Within r²SCAN, Cu1 Hf1 Zn4 (P4/mmm) is found to have an average Bader volume per Hf atom of 16.4 Å^3, an average Bader volume per Cu atom of 13.1 Å^3 and an average Bader volume per Zn atom of 14.6 Å^3.
Within r²SCAN+rVV10, PtTe₂ (platinum ditelluride) (Pnma) is found to have an average Bader volume per Pt atom of 21.3 Å^3 and an average Bader volume per Te atom of 27.0 Å^3.
Within r²SCAN+U, FeNbO₄ (iron(III) niobate) (I4̄m2) is found to have an average Bader volume per Fe atom of 7.9 Å^3, an average Bader volume per Nb atom of 9.0 Å^3 and an average Bader volume per O atom of 14.3 Å^3.
Within r²SCAN, Rh1 Ru2 Sc3 Sn3 (P6̄2m) is found to have an average Bader volume per Sc atom of 11.0 Å^3, an average Bader volume per Ru atom of 24.4 Å^3, an average Bader volume per Rh atom of 20.4 Å^3 and an average Bader volume per Sn atom of 21.7 Å^3.